Calculated properties

PBEsol+SOC predicts that Br6INa in R-3, no. 148 has a second-order elastic constant C33 of 22.16 GPa, a second-order elastic constant C44 of 4.58 GPa, a Poisson's ratio (Hill) of 0.320, a polycrystalline longitudinal sound velocity of 2.175 km/s, a transverse elastic wave velocity in the polycrystal of 1.120 km/s and a Debye temperature derived from elastic moduli of 117.7 K.
PBEsol+DMFT predicts that HfSe2Te2Ti in P3m1, no. 156 (+1% isotropic strain within the (0001) plane) has a calculated bandgap energy of 0.0 eV.
DFT (PBEsol) gives Ag3Hg2In3Te8 in P-4, no. 81 a formation energy of -0.2 eV per atom.
OFR2 predicts that Mo4W in C2/m, no. 12 has a calculated bandgap energy of 0.0 eV.
DFT (PBEsol) predicts that As4Ga5P in I-4m2, no. 119 has an incompressibility of 72 GPa.
DFT (r2SCAN) predicts that KBaAs in P63/mmc has a formation energy of -1.0 eV per atom.
DFT (PBEsol) gives GaAl5As6 in Pmm2 a shear modulus (VRH average) of 40.05 GPa, a modulus of elasticity (Hill average) of 101.3 GPa, a Poisson's ratio (Hill) of 0.265, a Vickers hardness (empirical model) of 6.048 GPa and a polycrystalline longitudinal sound velocity of 5.630 km/s.
HSE12s gives Mg2RuSn in P63/mmc, no. 194 a calculated bandgap energy of 0.0 eV.
r²SCAN+D3(BJ) predicts that Ta2Sn2S7Se in P3m1 (+0.75% uniaxial strain along [11-20]) (remark: without LO-TO splitting) has a highest phonon wavenumber at q = 0 (without LO–TO splitting) of 385 cm^-1.
DFT (PBEsol) predicts that AuGe2Li in P-6m2, no. 187 (remark: without LO-TO splitting) has a highest phonon wavenumber at q = 0 (without LO–TO splitting) of 400 cm^-1.
hybrid DFT (HSE06) gives Ga2LaLu2 in Fmmm, no. 69 a volume of 27 Å³/atom.
SevenNet-0 (machine-learned potential) gives SiTa in Pnma, no. 62 (uniaxially strained by -1% along [001]) a lowest zone-center optical phonon frequency (negative if imaginary) of 47.82 cm^-1.
MACE-MPA-0+D3(BJ) (machine-learned potential) gives Cs2PRb in Fm-3m, no. 225 a volume of 38 Å³/atom.
DFT (PBEsol) gives AlLaNY2 in P4/mmm, no. 123 (remark: doubtful: the cell and its end members may not have kept one structure) an energy relative to the composition-weighted average of La3AlN and Y3AlN in their Pm-3m forms of 41.56 meV/atom.
DFT (PBEsol) predicts that AgAlCu in Cc, no. 9 has a formation energy of -0.1 eV per atom.
DFT (PBEsol) gives BiBr6CsMg in P312, no. 149 a calculated bandgap energy of 3.5 eV.
M06-HF gives hexagonal WSi2 in P6222 (+1.6% uniaxial strain along [11-20], other dimensions held) a calculated smallest direct gap of 5.808 eV.
HSEsol predicts that AlCo3Mn2 in Cmmm, no. 65 (+2.25% isotropic strain within the (100) plane) has a D(E) averaged from about 0.2 eV below to about 0.2 eV above E_F of 0.404 states/eV per atom, a spin polarization near E_F of -26.31 %, a maximum local spin moment of 3.764 μB, an E_strain of 6.417 meV/atom and a half-trace of the in-plane stress tensor (compression negative) of 3.195 GPa.
GAM gives BBrCd2ClO3Rb in R3, no. 146 (remark: doubtful: it includes the strain energy of another functional's geometry) a formation energy of -1.5 eV per atom.
DFT (PBEsol) gives CdHg3S2Te2 in R3m, no. 160 a shear modulus (VRH average) of 13.89 GPa, a modulus of elasticity (Hill average) of 37.98 GPa, a second-order elastic constant C11 of 69.97 GPa, a second-order elastic constant C12 of 37.01 GPa, a second-order elastic constant C13 of 33.53 GPa and a second-order elastic constant C33 of 79.80 GPa.
HSE03 gives orthorhombic copper germanate (+1% isotropic strain within the (001) plane) (remark: not the ground state) a total magnetic moment per atom of 0.2 Bohr magnetons per atom.
hybrid DFT (HSE06) gives ScSn2Zr3 in P-4m2, no. 115 a D(E) averaged from about 0.2 eV below to about 0.2 eV above E_F of 0.687 states/eV per atom.
PET-OMAD-S (machine-learned potential) predicts that GePRh2Sr in I4mm, no. 107 has a shear modulus (VRH average) of 48.52 GPa, a modulus of elasticity (Hill average) of 119.1 GPa, a second-order elastic constant C11 of 189.6 GPa, a second-order elastic constant C12 of 80.05 GPa, a second-order elastic constant C13 of 54.36 GPa and a second-order elastic constant C33 of 55.52 GPa.
DFT (r2SCAN) predicts that Mg2Pb2SeTe3 in P-4m2, no. 115 has a CBM effective mass of 0.67 m₀.
SevenNet-0 (machine-learned potential) gives BaSr5SSe3Te2 in Cm (-2.4% uniaxial strain along [100], other dimensions held) a lowest zone-center optical phonon frequency (negative if imaginary) of 42.97 cm^-1.
HISS gives Ta2MoSe4Te2 in P3m1 (-1.2% uniaxial strain along [11-20]) a calculated bandgap energy of 0.0 eV.
DFT (PBEsol) gives Ga2O3 (gallium oxide) in R-3, no. 148 a lowest zone-center optical phonon frequency (negative if imaginary) of 133.3 cm^-1, an average electronic part of the relative permittivity of 4.247 and a mean long-wavelength refractive index of 2.061. In experiments on Ga2O3 (C2/m), the electronic permittivity is 3.7 (from n squared). In experiments on Ga2O3 (β, C2/m), the refractive index is 1.95 (at 589 nm).
DFT (PBEsol) predicts that Br4CrRb2 in I4/mmm, no. 139 (lattice fixed to that of Rb2CrCl4) has a D(E) averaged from about 0.2 eV below to about 0.2 eV above E_F of 0.130 states/eV per atom, a spin polarization near E_F of 99.95 % and a maximum local spin moment of 3.521 μB.
hybrid DFT (HSE06) gives AgGeIn2Sr in I4mm, no. 107 a lowest zone-center optical phonon frequency (negative if imaginary) of 66.17 cm^-1.
hybrid DFT (HSE06) gives CV2 in P-3m1 (+3% uniaxial strain along [0001], other dimensions held) a calculated bandgap energy of 0.0 eV. In experiments on unstrained VC0.5 (alloy, orthorhombic, Pbcn), the band gap is 0 eV (a metal, no gap).
DFT (PBEsol) predicts that Se4Sr5Te in I4/m, no. 87 has a Debye temperature derived from elastic moduli of 252.7 K.
DFT (r2SCAN) predicts that CaCuNiSi2 in I-4m2, no. 119 has a volume of 16 Å³/atom.